C10H24P2O4 [C2/m, no. 12] (-1% uniaxial strain along [001]) was studied in rVV10, where its ΔE vs. the undeformed cell equals -0.045 meV/atom and its σ (uniaxial, tension positive) equals 0.063 GPa.

Sc4TeSe5 [C2] (+3.6% uniaxial strain along [100], other dimensions held) was studied in PET-OMat-S (machine-learned potential), where its ΔE vs. the undeformed cell equals 8.886 meV/atom and its σ (uniaxial, tension positive) equals 3.089 GPa.

ScTiPd6 [P4/mmm] (+1% biaxial strain in the (001) plane) was studied in r2SCAN, where its ΔE vs. the undeformed cell equals 1.476 meV/atom and its average in-plane stress (tensile positive) equals 1.793 GPa.

6H-SiC [P63mc] (+1.5% shear strain between [1-100] and [11-20]) was studied in PET-OMAD-S (machine-learned potential), where its ΔE vs. the undeformed cell equals 1.270 meV/atom and its σ_shear equals 2.637 GPa.

ZnTe [F-43m] (+2.4% shear strain between [110] and [001]) was studied in MACE-MPA-0+D3(BJ) (machine-learned potential), where its ΔE vs. the undeformed cell equals 1.498 meV/atom and its σ_shear equals 0.700 GPa.

cadmium molybdenum fluoride (CdMoF6) [R-3, no. 148] (-1.6% biaxial strain in the (0001) plane) was studied in PET-OMat-S (machine-learned potential) (remark: doubtful: it relaxed to a cell whose proportions differ from the given one's by over 8%), where its ΔE vs. the undeformed cell equals 0.193 meV/atom and its average in-plane stress (tensile positive) equals -0.111 GPa.

CdAl4As2P2S [Pm] (+1.5% biaxial strain in the (001) plane) was studied in MACE-MPA-0 (machine-learned potential), where its ΔE vs. the undeformed cell equals 4.819 meV/atom and its average in-plane stress (tensile positive) equals 2.232 GPa.

Within BEEF-vdW, Ge3SeTe2 [Pmmn] (+1.2% uniaxial strain along [100]) is found to have a ΔE vs. the undeformed cell of 0.751 meV/atom and a σ (uniaxial, tension positive) of 0.770 GPa.

Within PET-MAD-S 1.6 (machine-learned potential), intermetallic TiRh [P4/mmm, no. 123] (-1.5% uniaxial strain along [001]) is found to have a ΔE vs. the undeformed cell of 0.591 meV/atom and a σ (uniaxial, tension positive) of -0.805 GPa.

Within PBEsol, lithium magnesium bromide (Li2MgBr4) [Cmmm, no. 65] (+1.6% uniaxial strain along [010], other dimensions held) is found to have a ΔE vs. the undeformed cell of 0.595 meV/atom and a σ (uniaxial, tension positive) of 0.569 GPa.

Cu2SiSe4 [I-42m, no. 121] (+2.4% biaxial strain in the (110) plane) was studied in SevenNet-0 (machine-learned potential), where its ΔE vs. the undeformed cell equals 4.510 meV/atom and its average in-plane stress (tensile positive) equals 1.268 GPa.

Within MACE-MPA-0 (machine-learned potential), TiAl2 [I41/amd] (-0.8% biaxial strain in the (100) plane) is found to have a ΔE vs. the undeformed cell of 1.244 meV/atom and an average in-plane stress (tensile positive) of -1.595 GPa.

Within AM05, lithium metasilicate (Li2SiO3) [Cmc21, no. 36] (+3.6% uniaxial strain along [010], other dimensions held) is found to have a ΔE vs. the undeformed cell of 4.870 meV/atom and a σ (uniaxial, tension positive) of 4.043 GPa.

Cd5SeTe4 [I-4, no. 82] (+2.25% shear strain between [110] and [001]) was studied in bond-order (force field), where its ΔE vs. the undeformed cell equals 1.107 meV/atom and its σ_shear equals 0.457 GPa.

chalcopyrite zinc tin antimonide (-3% biaxial strain in the (110) plane, other dimensions held) was studied in r2SCAN, where its ΔE vs. the undeformed cell equals 22.13 meV/atom and its average in-plane stress (tensile positive) equals -4.000 GPa.

Within SevenNet-l3i5 (machine-learned potential), intermetallic Pd2Pt6In [Imm2, no. 44] (+0.75% biaxial strain in the (100) plane) is found to have a ΔE vs. the undeformed cell of 0.870 meV/atom and an average in-plane stress (tensile positive) of 1.136 GPa.